Si(nPr)(OMe)3 adsorbed on amorphous SiO2 with 4.1 OH per nm², associative (non-dissociative) adsorption at 0.69 nm⁻²; r2SCAN+rVV10 (remark: one small patch, and a learned potential made the glass; the surface is metastable, as it has a lower form); surface preparation energy (distortion to the adsorption geometry) 0.16 eV; distortion energy of the adsorbate, E_dist,ads 0.15 eV; interaction energy of the deformed adsorbate and surface -1.72 eV; nonlocal dispersion component of E_ads -0.58 eV